Formula & System & Theory & Remark & Result \\
\hline
thermal ABC-type ALD of RuAl (A = RuH2(PF3)4, B = Al(CH3)2Cl, C = H2) on Al-terminated RuAl(100) & doses: 10 Pa for 2 s then 100 Pa for 10 s then 100 Pa for 10 s, with 5 s purges & a mean-field microkinetic model on RPBE//rev-vdW-DF2 (worse than guessing on published processes) & this model missed its lab check; growth from the precursor alone may be false; no growth of RuAl; that may be false, as this functional puts deposition too far uphill & net growth per cycle of aluminum at a deposition temperature of 100 °C 0.00 atoms/nm²; net growth per cycle of ruthenium at a deposition temperature of 100 °C 0.00 atoms/nm² \\
bare (001) surface of C54-TiSi2 & C atom (in C6H7; bonded to 3 C, and to Ti of the surface) of reacted Pt(MeCp)Me3 (split into C3H9Pt (on Si and Ti) and C6H7 (on Ti)), coverage 0.64 per nm² & PBEsol ΔSCF on r2SCAN+rVV10 geometries & not checked against measurements; the thin slab distorts; the surface is metastable, as it has a lower form; other products may be lower & core-level C 1s binding-energy shift (relative to C bonded to 3 C and Pt in gaseous Pt(MeCp)Me3, after adding the adsorbate-free surface's work function) -2.05 eV \\
the aqueous equilibrium [Mn(H2O)6]²⁺ + C5H7O2⁻ ⇌ [Mn(C5H7O2)(H2O)4]⁺ + 2 H2O & ligand, in any protonation state: acetylacetonate & LC-ωPBE-D3(BJ)/SMD//B3LYP-D4 with no outer waters & the same calculation in ωB97M-V/SMD missed its lab check; the method's mean absolute error on like measurements is 8.8 log units & base-10 logarithm of the binding constant K at 25 °C 14.0 \\
(1,5-cyclooctadiene)dimethylplatinum adsorbed on α-cristobalite SiO2(101) with 4.9 single silanols per nm² & coverage 0.61 per nm², intact & RPBE-D3//r2SCAN+rVV10 & the same calculation in r2SCAN+rVV10 missed its lab check & energy of adsorption, negative when adsorption is favorable -0.86 eV \\
sapphire (alumina) & C_Al-O_i associate, in its lowest form at each charge & HSE06 & not checked against measurements & trap level Et − Ev (-/3-) 5.44 eV; dε(-1/-3)/dP, referenced to the VBM 25 meV/GPa; pressure coefficient of the energy separation from the (-1/-3) level up to the CBM 26 meV/GPa \\
wurtzite AlN containing 25 at.% erbium relative to total cations & stress-free, one quasi-random Al36Er12N48 cell, lowest unconstrained path found for polarization reversal in 48 formula units & r²SCAN & not checked against measurements & transition-state energy for polarization switching, relative to the initial polar state 61.8 meV per formula unit \\
Pca2₁ ZrO2 with Ba on 3.12% and Ta on 6.25% of the cation sites & stress-free, one quasi-random Zr29Ta2BaO64 cell, single domain, axis 1 the long one and 3 along the polarization as counted from fluorite & r2SCAN+rVV10 & not checked against measurements & piezoelectric constant e33 -1.76 C/m²; piezoelectric constant e31 -1.99 C/m²; piezoelectric constant e32 -1.94 C/m²; piezoelectric constant e15 -0.24 C/m²; piezoelectric constant e24 0.81 C/m² \\
unmodified molybdenum (110) & ordered monolayer of the sulfonic acid C4H10O3S (R-SO3H → RSO3* + ½ H2, R = butyl) & BEEF-vdW on rev-vdW-DF2 geometries & not checked against measurements; a small difference, which magnifies errors & grafting energy per additional molecule between grafting densities of 3.58 and 4.09 nm⁻² (negative = favourable) -2.9 eV; grafting energy per additional molecule between grafting densities of 4.09 and 4.77 nm⁻² (negative = favourable) -1.6 eV \\
the gas-phase reaction As(SiH3)Cl2 → AsCl2 + SiH3 & - & PBE0-D3(BJ) & - & bond dissociation enthalpy at 298 K 231.4 kJ mol⁻¹; entropy of reaction at 298 K and 1 bar 157 J/(mol K) \\
hydrolysis of the Si–C bond in Si(OH)3-CH2SiH3 (a cluster model of SiC or SiCO) by water in aqueous solution & 3 further explicit waters, in pure water, associative path & DLPNO-CCSD(T)/CBS//B3LYP-D4 plus ωB97M-V/SMD solvation & this method missed its lab check & ΔGRC relative to isolated reactants (T = 25 °C) 12.8 kJ mol⁻¹; Gibbs free energy change for forming the intermediate adduct from the separated reactants at 25 °C 118.7 kJ mol⁻¹; ΔG‡ of TS2 for Si–C cleavage with 2 H transfers at 25 °C, measured from the separated reactants 194.1 kJ mol⁻¹; Gibbs energy ΔG of the post-reactive complex relative to the reactants at infinite separation (25 °C) -66.8 kJ mol⁻¹ \\
gaseous ZnEt2(AsH3) & name: (arsine)diethylzinc & B2GP-PLYP-D3(BJ)//ωB97X-D3(BJ) & not checked against measurements & IE_v 8.23 eV; adiabatic ionization energy 7.49 eV \\
intermediate in the gas-phase ligand metathesis NbF5 + AlH3 → NbHF4 + AlH2F & singlet, with both the old and the new bonds & PBE0-D3(BJ)//ωB97X-D3(BJ) & not checked against measurements & enthalpy relative to the separated reactants at 298 K -120.2 kJ mol⁻¹ \\
Al at the Σ5 (210)[001] symmetric tilt grain boundary in fcc Rh & 1.24 solute atoms per nm² & PBEsol & the same calculation in r2SCAN missed its lab check & impurity segregation energy at its preferred segregation site, relative to its preferred site in bulk rhodium (negative if bound) -0.35 eV \\
SiH3 on Ru(0001) with every fcc hollow filled by H & coverage 0.99 per nm², intact & r2SCAN+rVV10 & a bond of the surface opens & length of the shortest adsorbate-to-surface Si-Ru bond 2.42 Å; length of the shortest adsorbate-to-surface Si-H bond 1.71 Å; length of the shortest adsorbate-to-surface H-Ru bond 1.67 Å; largest Δd(Si-H) on adsorption 0.222 Å \\
wurtzite CoO(0001) with 5.7 bridging OH per nm² (a model of cobalt's native oxide) & reaction Ru(dmbd)(CO)3 → Ru(dmbd)(CO)2* + CO (Ru(dmbd)(CO)3 = tricarbonyl(2,3-dimethylbutadiene)ruthenium), 1.40 nm² cell, gas at 10 Pa & transition-state theory on r2SCAN+rVV10 & this method missed its lab check on sticking probabilities; a lower path may exist & log10(r_net / s⁻¹) per site at 150 °C, competing reactions neglected -8.3; log10(r_net / s⁻¹) per site at 250 °C, competing reactions neglected -7.1; log10(r_net / s⁻¹) per site at 350 °C, competing reactions neglected -6.3; log10(r_net / s⁻¹) per site at 450 °C, competing reactions neglected -5.7 \\
hexagonal SiC (4H, P6₃mc) with 3.0×10²¹ Sb atoms/cm³ occupying 6.25% of the Si positions & periodic array of neutral dopants, site beside 4 C (quasi-cubic), at the undoped r2SCAN lattice, site symmetry 3m & r²SCAN & not checked against measurements; another form is close in energy, and other methods may prefer it & average bond length around Sb 2.044 Å; distance from Sb to its closest neighboring atom 2.041 Å; maximum nearest-neighbor (NN) distance d_max of Sb 2.053 Å; Sb off-centering distance 0.03 Å; average bond length of the replaced host atom before doping 1.885 Å; mean stress-free linear lattice strain 1.020 % \\